Computed values

We ran PBEsol on a neutral Ge vacancy (site 1 of 2) in Mn2FeGe3 in Cmmm (36-atom cell, from the pure elements) and found that its formation energy is 3.5 eV. When copper at the germanium position (CuGe) in phenacite-type trigermanium tetranitride (1 in 18) is calculated with MS0, the calculated widest gap near the Fermi level is 1.317 eV and the calculated gap between filled and empty levels is 0.432 eV. When the (100) surface of Pb3SeTe2 in P4/nmm (11.3 Å film) is calculated with PBEsol, the calculated band gap is 0.4 eV. When CsClF6 in R-3m is calculated with SG4, the mean electronic relative permittivity is 2.390, the long-wavelength refractive index (mean over directions) is 1.546 and the birefringence (extraordinary less ordinary index) is 0.005. When Ti₂W₅C₃N₄ in No. 156 is calculated with SevenNet-0 (machine-learned potential), the bulk modulus is 379 GPa. We ran optB88-vdW on zirconium at the tungsten position (ZrW) in hexagonal tungsten monocarbide in No. 187 (1 in 18) (remark: doubtful: it includes the strain energy of another functional's geometry) and found that its substitution energy is 0.9 eV. When the (100) surface of BaGa in I4/mmm (14.6 Å film) is calculated with r2SCAN+D4+SOC (remark: doubtful: it includes the strain energy of another functional's geometry), the surface energy is 0.7 J/m2. When LaCoPoO6 in P312 is calculated with HSE06, the calculated smallest direct gap is 2.723 eV. When Rb3Ag3SbSe8 in P1 (close pair) is calculated with r2SCAN, the shortest distance between the two Sb atoms is 2.744 Å. We ran rVV10 on a neutral Ga vacancy (next to 1 In and 3 S) in In4Ga4S3Se5 in P3m1 (48-atom cell) (remark: doubtful: the moment doesn't fit the electron count, so bands are partly filled on this k-mesh) and found that its net spin moment of the cell is 0.625 μB and its largest spin moment on one atom is 0.050 μB. We ran TM on a neutral scandium-on-zirconium antisite (ScZr) in Sc-Zr-Sn compound Sc₃ZrSn₂ in No. 115 (24-atom cell) and found that its density of states within about 0.4 eV of the Fermi level is 0.846 states/eV per atom. We ran r2SCAN on carbon at the oxygen position (C_O) (site 1 of 3) in B-vanadia (10% C) and found that its net spin moment of the cell is 2 μB and its largest spin moment on one atom is 0.865 μB. When the (010) surface of Sr6GeN2 in C2/m (10.5 Å film) is calculated with optB88-vdW, the density of states within about 0.2 eV of the Fermi level is 0.518 states/eV per atom. We ran PET-OMAD-S+D3(BJ) (machine-learned potential) on a neutral nitrogen monovacancy (VN) (site 1 of 3) in ordered In₀.₆Ga₀.₄N in No. 44 (30-atom cell, from the pure elements) and found that its formation energy is 1.7 eV. When the (100) facet of Ta-Mo compound TaMo in No. 12 (7.9 Å film) is calculated with PBEsol, the work function is 4.0 eV. We ran r2SCAN+D3(BJ)-ATM on beta-zirconium monosilicide (100) in No. 63 (11.2 Å film) and found that its work function is 4.0 eV. We ran AM05 on a neutral Ca vacancy in SrCaTe4 in P4/nbm (24-atom cell, from the pure elements) (remark: doubtful: it includes the strain energy of another functional's geometry) and found that its formation energy is 3.9 eV. When the Pd-Pt-Al compound PdPt₁₉Al₁₂ in No. 8 is calculated with MS-B86bl, the density of states within about 0.4 eV of the Fermi level is 0.289 states/eV per atom. We ran HSE06 on CZGeS in No. 5 and found that its electron effective mass is 0.22 m_e. We ran PBEsol on Hf₄CN in No. 65 and found that its density of states within about 0.2 eV of the Fermi level is 0.480 states/eV per atom. We ran HSE12 on the (112̄0) facet of francium lutetium sulfide (FrLuS₂) in No. 194 (4.0 Å film) (remark: doubtful: it includes the strain energy of another functional's geometry) and found that its surface energy is 0.3 J/m2. When the (010) facet of cesium zinc arsenide (CsZnAs) in No. 12 (4.2 Å film) is calculated with r2SCAN, the electron affinity is 2.9 eV. When mercury at the indium position (HgIn) in scandium indium nitride (Sc₂InN₃) in No. 10 (1 in 4) is calculated with PBEsol, the substitution energy is 3.0 eV. When 6R-tantalum disulphide is calculated with LDA (remark: doubtful: a reported test of magnetic order or of stability may not show what is said of it), the density of states within about 0.4 eV of the Fermi level is 0.525 states/eV per atom.